We ran r2SCAN meta-GGA on the (10$\bar{1}$0) face of wurtzite AlN [P6$_{3}$mc] and found that its surface energy is 2.42 J/m².

When YFe$_{3}$Al$_{2}$ [Cmmm] is calculated with r2SCAN meta-GGA, the shear modulus is 70 GPa and the Young's modulus is 171 GPa.

When a dilute Si solute in MnCo$_{8}$ [I4/mmm] is calculated with r2SCAN meta-GGA, the heat of solution of Si is -0.89 eV, the heat of solution of Si at saturation is 0.62 eV and the change of volume by one atom of Si is -3.2 Å³.

We ran r2SCAN meta-GGA on interstitial S in Ti7SiN8 [Fm-3m] and found that its volume that one added S atom takes up is 24.9 Å³ and its change of the cell's net moment with one S atom added is 0.00 μB.